{"compound": "Ta2C", "space_group": "R-3m, rhombohedral", "method": "DFT (LDA)", "average DOS within approximately ±0.2 eV of the Fermi level [states/eV per atom]": 0.606, "mean Fermi speed [10⁵ m/s]": 3.954}
{"compound": "TiMo2Ir", "space_group": "F-43m, cubic", "method": "vdW-DF-cx", "remark": "doubtful: it includes the strain energy of another functional's geometry", "ΔEf [eV per atom]": -0.32}
{"compound": "SrCuH3", "space_group": "Cmc21", "method": "PET-OMAD-S (machine-learned potential)", "arithmetic mean of the Voigt and Reuss shear moduli [GPa]": 30.24, "Hill Young's modulus EH [GPa]": 74.19, "Hill-averaged Poisson ratio": 0.227, "longitudinal wave velocity of the polycrystalline aggregate [km/s]": 4.452, "polycrystalline transverse sound velocity [km/s]": 2.647, "θD^el [K]": 382.6}
{"compound": "TiNbMoGa", "space_group": "P4mm, tetragonal", "method": "r²SCAN+rVV10", "volume per atom [Å^3/atom]": 16.1}
{"compound": "LaIn2BiTe4", "space_group": "P2/m, monoclinic", "system": "(001)-plane biaxial strain: +2.4%", "method": "DFT-r2SCAN", "volume per atom [Å^3/atom]": 36.6}
{"compound": "CoPt4Ni", "space_group": "P4/mmm, tetragonal", "system": "under uniaxial strain of +1.5% in the [100] direction", "method": "DFT-r2SCAN", "remark": "without LO-TO splitting", "highest Γ-point phonon frequency [1/cm]": 248}
{"compound": "ZrCuIn", "space_group": "P63mc, hexagonal", "system": "cell parameters taken from ZrAuIn", "method": "r²SCAN+SOC", "average DOS within approximately ±0.2 eV of the Fermi level [states/eV per atom]": 0.281}
{"compound": "YHfSb", "space_group": "P4/nmm", "method": "DFT-HSE06", "volume per atom [Å^3/atom]": 25.0}
{"compound": "Ti2Ag3", "space_group": "C2/m", "method": "EAM (force field)", "arithmetic mean of the Voigt and Reuss shear moduli [GPa]": 30.66, "Hill Young's modulus EH [GPa]": 84.22, "Hill-averaged Poisson ratio": 0.373, "longitudinal wave velocity of the polycrystalline aggregate [km/s]": 4.373, "polycrystalline transverse sound velocity [km/s]": 1.966, "θD^el [K]": 254.0}
{"compound": "Pt2P3N", "space_group": "P21, monoclinic", "system": "under uniaxial strain of -3% in the [010] direction", "method": "MACE-MPA-0 (machine-learned potential)", "strain energy per atom [meV per atom]": 8.178, "uniaxial stress (+ tensile, − compressive) [GPa]": -6.140}
{"compound": "BaMg2Cu2", "space_group": "I4/mmm, tetragonal", "method": "DFT (LDA)", "remark": "without LO-TO splitting", "highest Γ-point phonon frequency [1/cm]": 262}
{"compound": "LuMgPO", "space_group": "R-3m, rhombohedral", "method": "DFT-HSE06", "calculated bandgap energy [eV]": 2.66}
{"compound": "VWS2Te2", "space_group": "P3m1", "method": "rVV10", "average DOS within approximately ±0.2 eV of the Fermi level [states/eV per atom]": 0.339, "spin polarisation near the Fermi level [%]": -70.69, "arithmetic mean of the Voigt and Reuss shear moduli [GPa]": 22.73, "Hill Young's modulus EH [GPa]": 58.48, "second-order elastic constant C11 [GPa]": 144.7, "second-order elastic constant C12 [GPa]": 36.70}
{"compound": "Sr2Zn3", "space_group": "P-3m1", "method": "PET-OMat-S (machine-learned potential)", "ΔEf [eV per atom]": -0.19}
{"compound": "Sc6Co4NiPd", "space_group": "I4/mmm, tetragonal", "method": "DFT-r2SCAN", "magnetic moment [Bohr magnetons per atom]": 0.15}
{"compound": "Ag2PdF3Br", "space_group": "Amm2, orthorhombic", "method": "DFT-HSE06", "calculated min. direct gap [eV]": 2.180}
{"compound": "Sc6Zn2HgAl3", "space_group": "Cmmm, orthorhombic", "method": "DFT-HSE06", "ΔEf [eV per atom]": -0.47}
{"compound": "SnSTe", "space_group": "C2/m", "system": "-0.8% biaxial strain in the (100) plane", "method": "rVV10", "remark": "without LO-TO splitting", "highest Γ-point phonon frequency [1/cm]": 260}
{"compound": "ordered Na0.25Li0.75Cl0.5I0.5", "space_group": "C2, monoclinic", "method": "SG4", "remark": "doubtful: it includes the strain energy of another functional's geometry", "ΔEf [eV per atom]": -1.48}
{"compound": "Ag9Li", "space_group": "P4/mmm, tetragonal", "method": "MACE-MPA-0 (machine-learned potential)", "remark": "without LO-TO splitting", "highest Γ-point phonon frequency [1/cm]": 330}
{"compound": "LiCd2AlSe4", "space_group": "I-42m", "method": "DFT-PBEsol", "min. optical phonon freq. at Γ (imag. as negative) [1/cm]": 52.45, "one-third of the trace of the high-frequency dielectric tensor": 6.173, "mean long-wavelength refractive index": 2.485}
{"compound": "B4PN3", "space_group": "Imm2", "method": "rVV10", "remark": "doubtful: the cell and its end members may not have kept one structure", "ΔE_mix vs. Fmm2 BN and Fmm2 BP [meV per atom]": 292.2}
{"compound": "CaIn2O4", "space_group": "P21/m", "method": "DFT-r2SCAN", "static dielectric constant": 13.7}
{"compound": "GeBiTe3", "space_group": "R-3, rhombohedral", "method": "HSE06+D3(BJ)", "calculated bandgap energy [eV]": 0.63}
{"compound": "Hf3CN2", "space_group": "Immm, orthorhombic", "system": "cell parameters taken from Ti3CN2", "method": "DFT-r2SCAN", "electron-phonon coupling strength λ": 0.432, "electron MFP at 300 K [nm]": 13.50}
{"compound": "LaY3Se6", "space_group": "Fdd2", "method": "DFT-PBEsol", "volume per atom [Å^3/atom]": 29.2}
{"compound": "Sc2NbZn", "space_group": "P4/mmm, tetragonal", "method": "DFT-PBEsol", "remark": "without LO-TO splitting", "highest Γ-point phonon frequency [1/cm]": 230}
{"compound": "ordered Rb0.5K0.5O", "space_group": "C2/c, monoclinic", "system": "under uniaxial strain of +2.25% in the [001] direction", "method": "DFT-PBEsol", "strain energy per atom [meV per atom]": 1.016, "uniaxial stress (+ tensile, − compressive) [GPa]": 0.748}
{"compound": "CuAuSn", "space_group": "I4mm, tetragonal", "method": "SevenNet-0 (machine-learned potential)", "arithmetic mean of the Voigt and Reuss shear moduli [GPa]": 8.99, "Hill Young's modulus EH [GPa]": 26.17, "second-order elastic constant C11 [GPa]": 94.89, "second-order elastic constant C12 [GPa]": 84.28, "second-order elastic constant C13 [GPa]": 98.11, "second-order elastic constant C33 [GPa]": 179.5}
{"compound": "Al2In", "space_group": "C2/m, monoclinic", "method": "DFT-HSE06", "remark": "doubtful", "mean Fermi speed [10⁵ m/s]": 14.63}
{"compound": "ordered Cd0.125Hg0.125Zn0.75Te", "space_group": "P3m1, trigonal", "method": "DFT-r2SCAN", "hole effective mass mh* harmonically averaged over directions [m₀]": 0.270}
{"compound": "Ca2WSe5", "space_group": "C2, monoclinic", "method": "HISS", "calculated bandgap energy [eV]": 1.38}